Simulation summary

Task: estimate the DFT (PBEsol) result for PtU (Cmcm, #63) (+1.2% biaxial strain in the (001) plane) (remark: doubtful: a label or description may not fit the structure that was computed; without LO-TO splitting).
Answer: highest Γ-point phonon frequency 154 cm^-1

Q: What does DFT (LDA) give for CaO3Zn2 (P3m1, #156)?
A: The mean atomic volume is 12.9 Å³ per atom.

Q: What does mBJ give for tetradymite-type Bi2Se2Te (+2.4% uniaxial strain along [0001])?
A: The me* is 0.18 mₑ.

Q: What does hybrid DFT (HSE06) give for Bi2N2O2Si (P-3m1, #164) (on the lattice of Bi2CN2O2)?
A: The me* is 0.64 mₑ.

Q: What does r²SCAN+D3(BJ) give for C6H14Cl4CoP2 (P21/c, #14) (remark: doubtful)?
A: The me* is 7.56 mₑ.

Task: estimate the PBEsol+SOC result for Cd2IrSr2 (C2/m, #12) (remark: doubtful: it includes the strain energy of another functional's geometry).
Answer: formation enthalpy -0.21 eV atom⁻¹

Task: estimate the HSE06+D3 result for xenon (Xe) (P63/mmc, #194) (at 8 GPa).
Answer: volume change -48.55 %

Task: estimate the r²SCAN+D3(BJ) result for C18H10Cl2O2Te2 (P21/c).
Answer: mean atomic volume 12.1 Å³ per atom